DFT results

Sn2PbSi5 (Cmm2), +2% biaxial strain in the (001) plane by r2SCAN => longest Pb bond length in the first coordination shell 2.785 angstrom, strain perpendicular to the (001) plane -1.670 %
Pb<sub>2</sub>SnO<sub>3</sub> (P2<sub>1</sub>/m, no. 11), under uniaxial strain of -3.6% in the [100] direction by rev-vdW-DF2 => longest Pb bond length in the first coordination shell 2.382 angstrom, average transverse strain 0.460 %